Computed values

A Ga atom (neighbours O at 1.84, 1.87 and 1.90 Å; nearest metal Ga at 3.07 Å; 1.71 Å from the defect) with the most spin in its sphere at an O vacancy holding one H (charge 0; as H on metal; the missing O was bonded to 3 Ga; nearest metals Ga at 1.7 Å, Ga at 1.9 Å, Ga at 2.5 Å, Ga at 3.3 Å and Ga at 3.3 Å) in amorphous Ga2O3 was studied in HSE06 on r²SCAN geometries (remark: not checked against measurements; a learned potential made the glass; this method's Ga and In couplings were 30 to 70% too small in two measured radicals; the isotropic part lacks core polarization; this form is never the stable one in HSE06), where its ⁶⁹Ga isotropic HFC constant equals 4023 MHz, its ⁶⁹Ga hyperfine tensor principal component with the smallest absolute value equals 3936 MHz, its principal ⁶⁹Ga HFCC (middle in magnitude) equals 3937 MHz and its largest-magnitude ⁶⁹Ga A-tensor principal component equals 4197 MHz.

A Ga atom (neighbours O at 1.82, 1.85, 1.93 and 2.12 Å; nearest metal Ga at 2.78 Å; 1.74 Å from the defect) with the most spin in its sphere at an O vacancy (charge +1; the missing O was bonded to 2 Ga and 1 Zn; nearest metals Ga at 1.6 Å, Ga at 1.7 Å, Zn at 2.2 Å, Ga at 2.9 Å and Ga at 3.2 Å) in amorphous Ga-Zn mixed oxide with a molar Ga-to-Zn ratio of 5:1 was studied in HSE06 on r²SCAN geometries (remark: not checked against measurements; a learned potential made the glass; this method's Ga and In couplings were 30 to 70% too small in two measured radicals; the isotropic part lacks core polarization; this form is never the stable one in HSE06), where its ⁶⁹Ga isotropic HFC constant equals 1262 MHz, its ⁶⁹Ga hyperfine tensor principal component with the smallest absolute value equals 1217 MHz, its principal ⁶⁹Ga HFCC (middle in magnitude) equals 1220 MHz and its largest-magnitude ⁶⁹Ga A-tensor principal component equals 1347 MHz.

Within r2SCAN, a Ga atom (neighbours O at 1.83, 1.86 and 1.92 Å; nearest metal Zn at 2.84 Å; 1.91 Å from the defect) with the most spin in its sphere at an O vacancy holding one H (charge 0; as H on metal; the missing O was bonded to 2 Ga and 1 Zn; nearest metals Zn at 1.8 Å, Ga at 1.9 Å, Ga at 2.1 Å, Zn at 3.4 Å and Ga at 3.5 Å) in amorphous Ga-Zn mixed oxide with a molar Ga-to-Zn ratio of 1:1 (remark: not checked against measurements; a learned potential made the glass; this method's Ga and In couplings were 30 to 70% too small in two measured radicals; the isotropic part lacks core polarization; this form is never the stable one in HSE06) is found to have a ⁶⁹Ga isotropic HFC constant of 2590 MHz, a ⁶⁹Ga hyperfine tensor principal component with the smallest absolute value of 2511 MHz, a principal ⁶⁹Ga HFCC (middle in magnitude) of 2512 MHz and a largest-magnitude ⁶⁹Ga A-tensor principal component of 2747 MHz.

A Ga atom (neighbours O at 1.78, 1.85 and 1.87 Å; nearest metal Zn at 2.81 Å; 1.7 Å from the defect) with the most spin in its sphere at an O vacancy (charge +1; the missing O was bonded to 2 In, 1 Ga and 1 Zn; nearest metals Ga at 1.7 Å, In at 2.4 Å, Zn at 2.6 Å, In at 2.8 Å and Zn at 3.2 Å) in InGaZnO$_4$ (amorphous) was studied in LAK on r²SCAN geometries (remark: not checked against measurements; a learned potential made the glass; the isotropic part lacks core polarization; this form is never the stable one in HSE06), where its ⁶⁹Ga isotropic HFC constant equals 1661 MHz, its ⁶⁹Ga hyperfine tensor principal component with the smallest absolute value equals 1593 MHz, its principal ⁶⁹Ga HFCC (middle in magnitude) equals 1595 MHz and its largest-magnitude ⁶⁹Ga A-tensor principal component equals 1795 MHz.

A Ga atom (neighbours O at 1.80, 1.85, 1.85 and 1.88 Å; nearest metal Zn at 2.94 Å; 2.54 Å from the defect) at interstitial H (charge 0; as H on metal; nearest metals Zn at 1.7 Å, Zn at 1.7 Å, Ga at 2.5 Å, Zn at 2.9 Å and In at 3.4 Å) in amorphous indium gallium zinc oxide with an atomic ratio of In:Ga:Zn = 1:3:6 was studied in LAK on r²SCAN geometries (remark: a learned potential made the glass; the structure isn't a minimum in HSE06; the isotropic part lacks core polarization; this form is never the stable one in HSE06), where its ⁶⁹Ga isotropic HFC constant equals -34.7 MHz, its ⁶⁹Ga hyperfine tensor principal component with the smallest absolute value equals -33.8 MHz, its principal ⁶⁹Ga HFCC (middle in magnitude) equals -34.7 MHz and its largest-magnitude ⁶⁹Ga A-tensor principal component equals -35.6 MHz.

Within HSE06 on r²SCAN geometries, a Ga atom (neighbours O at 1.82, 1.85, 1.85 and 1.87 Å; nearest metal Ga at 3.03 Å; 2.55 Å from the defect) at interstitial H (charge 0; as H on metal; nearest metals Zn at 1.7 Å, Ga at 1.9 Å, Ga at 2.6 Å, Zn at 2.8 Å and Ga at 3.4 Å) in amorphous Ga-Zn mixed oxide with a molar Ga-to-Zn ratio of 2:1 (remark: a learned potential made the glass; the structure isn't a minimum in HSE06; this method's Ga and In couplings were 30 to 70% too small in two measured radicals; the isotropic part lacks core polarization; this form is never the stable one in HSE06) is found to have a ⁶⁹Ga isotropic HFC constant of -28.7 MHz, a ⁶⁹Ga hyperfine tensor principal component with the smallest absolute value of -28.0 MHz, a principal ⁶⁹Ga HFCC (middle in magnitude) of -28.9 MHz and a largest-magnitude ⁶⁹Ga A-tensor principal component of -29.2 MHz.

Within r2SCAN, a Ga atom (neighbours O at 1.84, 1.84, 1.87 and 1.88 Å; nearest metal Ga at 3.02 Å; 2.66 Å from the defect) at interstitial H (charge 0; as H on metal; nearest metals Zn at 1.8 Å, Zn at 2.3 Å, Zn at 2.4 Å, Ga at 2.7 Å and Ga at 2.8 Å) in amorphous Ga-Zn oxide (Ga:Zn = 1:2) (remark: a learned potential made the glass; the structure isn't a minimum in HSE06; this method's Ga and In couplings were 30 to 70% too small in two measured radicals; the isotropic part lacks core polarization; this form is never the stable one in HSE06) is found to have a ⁶⁹Ga isotropic HFC constant of -39.4 MHz, a ⁶⁹Ga hyperfine tensor principal component with the smallest absolute value of -38.2 MHz, a principal ⁶⁹Ga HFCC (middle in magnitude) of -39.0 MHz and a largest-magnitude ⁶⁹Ga A-tensor principal component of -40.9 MHz.

A Ga atom (neighbours O at 1.78, 1.84 and 1.88 Å; nearest metal In at 3.11 Å; 1.77 Å from the defect) at an O vacancy (charge +1; the missing O was bonded to 2 Ga and 1 Zn; nearest metals Ga at 1.8 Å, Ga at 1.8 Å, Zn at 2.1 Å, Ga at 2.9 Å and Zn at 3.5 Å) in amorphous indium gallium zinc oxide with an atomic ratio of In:Ga:Zn = 1:3:2 was studied in LAK on r²SCAN geometries (remark: not checked against measurements; a learned potential made the glass; the isotropic part lacks core polarization; this form is never the stable one in HSE06), where its ⁶⁹Ga isotropic HFC constant equals 456 MHz, its ⁶⁹Ga hyperfine tensor principal component with the smallest absolute value equals 411 MHz, its principal ⁶⁹Ga HFCC (middle in magnitude) equals 415 MHz and its largest-magnitude ⁶⁹Ga A-tensor principal component equals 543 MHz.

A Ga atom (neighbours O at 1.85, 1.89, 1.92, 1.97 and 2.11 Å; nearest metal Ga at 2.91 Å; 4.99 Å from the defect) at an O vacancy (charge +1; the missing O was bonded to 1 In and 3 Ga; nearest metals Ga at 1.9 Å, Ga at 2.2 Å, Ga at 2.3 Å, In at 2.5 Å and Ga at 3.4 Å) in amorphous In-Ga mixed oxide with a molar In-to-Ga ratio of 1:5 was studied in r2SCAN (remark: not checked against measurements; a learned potential made the glass; this method's Ga and In couplings were 30 to 70% too small in two measured radicals; the isotropic part lacks core polarization; this form is never the stable one in HSE06), where its ⁶⁹Ga isotropic HFC constant equals 108 MHz, its ⁶⁹Ga hyperfine tensor principal component with the smallest absolute value equals 105 MHz, its principal ⁶⁹Ga HFCC (middle in magnitude) equals 105 MHz and its largest-magnitude ⁶⁹Ga A-tensor principal component equals 115 MHz.